| crystal | space group | method | remark | E_form [eV/atom] | experiment |
|---|---|---|---|---|---|
| TiW2NbSi4 (titanium tungsten niobium silicide) | Pmm2 | PBEsol | - | -0.3 | - |
| Mn2As3O10 | P21/m | PBE+U | - | -1.8 | - |
| intermetallic MnFePd6 | P4/mmm | PBEsol | - | -0.2 | - |
| manganese gallium nitride (Mn3GaN) | Pm-3m | PBEsol | - | -0.4 | - |
| rock-salt VC | Fm-3m | PBEsol | - | -0.5 | formation enthalpy = -101.9 kJ/mol (NaCl type) |
| zinc-blende AlAs | F-43m | PBE+D3 | - | -0.5 | formation enthalpy = -116.3 kJ/mol (zincblende, 300 K) |
| TaWCSi | R3m | PBE | - | -0.1 | - |
| intermetallic LaNi2SnPb | I4mm | r2SCAN | doubtful: it includes the strain energy of another functional's geometry | -0.4 | - |
| TiNbSiGe | Pmmm | PBE | doubtful: it includes the strain energy of another functional's geometry | -0.4 | - |
| Ca3AsF3 | Pm-3m | PBEsol | - | -2.6 | - |
| Sr3HfSn2O9 | P4/mmm | r2SCAN | - | -2.9 | - |
| Co4NiSi10 (cobalt nickel silicide) | C2/m | LDA | doubtful: it includes the strain energy of another functional's geometry | -0.6 | - |